Computed values

ωB97X-D3(BJ) gives the gas-phase ligand exchange Cu(acac)2 + BH3 → CuH(acac) + BH2OC(CH3)(CHC(CH3)(O)) (acac: acetylacetonate) a length of the newly formed Cu–H bond in the first product of 1.50 Å, a Mayer bond order of the new Cu-H bond in the first product of 0.94, a Hirshfeld charge of Cu in the first product of 0.52 e, a B-O distance (new bond, second product) of 1.53 Å, a Mayer's bond order for the new boron-oxygen bond in the second-listed product of 1.58 and a net charge on B in the second product from Hirshfeld population analysis of 0.06 e. RPBE on rescaled r²SCAN geometries predicts that a free-standing 1.09 nm thick (111) film of RuSi in Pm-3m (13 atomic layers, both faces Si-terminated, 300 K, current along [1-21]) (remark: not checked against measurements) has a ballistic conductance normalised to width of 7.40 G₀/nm, an area-specific ballistic conductance G_bal/A of 0.518 ×10¹⁵ S/m², a ballistic conductance per unit area relative to bulk of 1.17 and a σ/σ_bulk (same constant τ) of 0.843. RPBE + transition-state theory with r²SCAN vibrations predicts that an adsorbed Ti atom on the Si termination of C54 TiSi2(111) (top atoms shifted to the lowest form found in the cut's own cell, with a the shortest axis and c the longest) (remark: the same calculation in r2SCAN missed its lab check on pure metals' adatoms; a lower path may exist; the path runs obliquely to this direction) has a log10 of the defect diffusivity perpendicular to [-110] in cm²/s at 300 °C of -15.1, a log10 of the mass-transfer surface diffusivity δs·Ds in cm^3/s across [-110] at 100 °C, stoichiometric composition of -40.8, a log10 of the mass-transfer surface diffusivity δs·Ds in cm^3/s across [-110] at 300 °C, stoichiometric composition of -30.2 and a log10 of the mass-transfer surface diffusivity δs·Ds in cm^3/s across [-110] at 400 °C, stoichiometric composition of -27.2. r²SCAN+rVV10 predicts that HI adsorbed on bare NiAl(110) (coverage 1.08 per nm², intact) (remark: this method missed its lab check; at best metastable, as a reacted form is lower in r2SCAN+rVV10) has an adsorption energy, negative when adsorption is favourable of -0.37 eV. HSE06-D3(BJ)//r²SCAN+rVV10 predicts that the reaction O-[C3H9Si]* + InMe3 → O-InMe2* + [C3H9Si]Me (InMe3 = trimethylindium) at a full inhibitor layer of (dimethylamino)trimethylsilane (bound by SiMe3(NMe2) + H* → SiC3H9* + C2H7N; 2.8 per nm²), less one molecule per cell, on amorphous SiO2 with 4.1 OH per 100 Å² of surface (A = 1.45 nm² per cell) (remark: not checked against measurements; one patch of a glass that a learned potential made; the slab has a lower form) has a saddle-point energy relative to the isolated reactants of 1.60 eV, a surface reaction barrier starting from the adsorbed state of 2.31 eV, a ΔE_rxn (separated reactants → adsorbed products) of -0.41 eV and a ΔE_rxn (separated reactants → separated products) of 0.24 eV. DFT-r2SCAN predicts that the asymmetric 78° (-7 -4 5)/(-8 -1 -5) boundary in a θ-CuAl2 bicrystal has a radius of the largest empty sphere, measured to the nearest nucleus of 2.25 Å. r²SCAN + Boltzmann transport with electron-phonon scattering predicts that Sn4Ni3 in C2/m, monoclinic (axes b < c < a) (remark: this method missed its lab check on Hall coefficients for a constant mean free path; so anisotropic that a polycrystal's value can lie far from the mean) has a directional mean of the ordinary Hall coefficient for ωcτ ≪ 1 at 295 K (RH < 0 for electrons) of 2.17 ×10⁻¹⁰ m³/C and a phonon-limited Hall mobility at 295 K from direction-averaged transport coefficients of 17 cm²/(V s). r²SCAN+rVV10 gives an unsupported (100) slab of rutile TiO2 (space group P42/mnm) containing 8 cation layers (adsorbate-free) (remark: not checked against measurements) a surface energy γ (mean of both faces) of 1.17 J/m^2 and a size of the vacuum-level shift from one face to the other of 0.01 eV. transition-state theory on rev-vdW-DF2//r²SCAN+rVV10 gives the reaction [C2H3O2]* + Ru(tmm)(CO)3 → [C2H3O2]Ru(tmm)(CO)2* + CO (Ru(tmm)(CO)3 = tricarbonyl(trimethylenemethane)ruthenium) at a full inhibitor layer of acetic acid (bound by AcOH + OH* → C2H3O2* + H2O; 5.7 per nm²), less one molecule per cell, on wurtzite CoO(0001) with 5.7 bridging OH per nm² (a model of native cobalt oxide) (supercell area 1.40 nm², p_gas = 10 Pa) (remark: not checked against measurements; an unconfirmed saddle; this method nearly closes the oxide's gap; with estimated vibrations) a log10 of the net rate per site in s⁻¹ at 150 °C, ignoring competing reactions of -28.6, a log10 of the net rate per site in s⁻¹ at 250 °C, ignoring competing reactions of -23.3 and a log10 of the net rate per site in s⁻¹ at 350 °C, ignoring competing reactions of -19.8. r²SCAN+rVV10 predicts that the band of the O-H stretch of hydrogen-bonded OH bonded to two Al (one mode per cell) at the reacting site after the step O-HfCl3* + H2O → O-HfCl2(OH)* + HCl (earlier: HfCl4 binds at O-H and loses Cl as HCl) on hydroxylated α-Al2O3(0001), with 15.3 bridging OH per nm² (1.4 nm² cell) (remark: such values missed their lab check in r2SCAN+rVV10; the product may have lower forms; rough for a hydrogen-bonded group) has an anharmonic wavenumber ν̃_anh (Morse approximation) of 3475 cm-1. RPBE//rev-vdW-DF2 predicts that the decomposition of chemisorbed or physisorbed CH2N to surface-bound HCN and H on N/Ti-terminated TiN(100) (remark: the top lies below the separated reactants or products) has a reaction barrier measured from the adsorbed reactant of 1.03 eV. transition-state theory on optB88-vdW//r²SCAN+rVV10 gives bis(ethylcyclopentadienyl)ruthenium adsorbed on a full inhibitor layer of acetylacetone (enol) (bound by Hacac → C5H7O2* + ½ H2; 2.7 per nm²), less one molecule per cell, on clean Cu(111) surface (A = 1.48 nm² per cell) (remark: not checked against measurements; the inhibitors move aside, over an unknown barrier; with estimated vibrations) a kB T² d ln k_des/dT for molecular desorption at 250 °C of 1.00 eV, a log10 of the first-order rate constant for molecular desorption in s⁻¹ at 150 °C of 6.3, a log10 of the first-order rate constant for molecular desorption in s⁻¹ at 250 °C of 8.6 and a log10 of the first-order rate constant for molecular desorption in s⁻¹ at 350 °C of 10.1. optB88-vdW//rev-vdW-DF2 predicts that the reaction Pt(MeCp)(CH2)(CH3)2* → Pt(MeCp)(CH3)2* + CH2* on Si-terminated PtSi(011) (axes b < a < c) (remark: this method puts whole depositions too far uphill) has a ΔEr (each adsorbed species calculated separately) of -0.12 eV. scalar-relativistic r²SCAN gives the isolated neutral H–Hg diatomic system (lowest state found, V(r)/(Z_1Z_2e²/4πε_0r)) (remark: not checked against measurements) a Coulomb screening factor for atoms 0.07 Å apart of 0.523, a Coulomb screening factor for atoms 0.1 Å apart of 0.425, a Coulomb screening factor for atoms 0.125 Å apart of 0.363, a Coulomb screening factor for atoms 0.15 Å apart of 0.310, a Coulomb screening factor for atoms 0.2 Å apart of 0.230 and a Coulomb screening factor for atoms 0.25 Å apart of 0.177. r²SCAN+rVV10 gives supported Ir_2 cluster on bare β-phase Mo2N(001) (lowest-lying isomer found, unreacted with the support) (remark: this method missed its lab check; rests on an intact structure that is metastable against reacting with the surface; the slab's magnetism may be an artefact) an Eb/n relative to isolated adatoms (positive = attractive) of -0.35 eV, an E_detach (one atom to an isolated adatom) of -0.70 eV, an energy per atom relative to the bulk metal of 1.51 eV and a binding energy per atom relative to free atoms (positive = bound) of 6.07 eV. LAK on r²SCAN geometries predicts that an In atom (with a share of the trapped electrons; neighbours O at 2.13, 2.16 and 2.18 Å; nearest metal In at 2.80 Å; 3.43 Å from the defect) at interstitial H (charge -1; as a hydroxyl; nearest metals Zn at 2.2 Å, Ga at 2.4 Å, Ga at 2.6 Å, In at 2.7 Å and Ga at 3.1 Å) in non-crystalline InGaZnO4 (remark: such values missed their lab check, which had only other elements; a learned potential made the glass; the structure isn't a minimum in HSE06; metals trap two of the electrons, and in HSE06 such forms are almost never as stable as charge +1; includes a lasting rearrangement of the glass) has a ¹¹⁵In NMR quadrupolar coupling parameter C_Q of -272 MHz and a quadrupolar asymmetry of 0.78.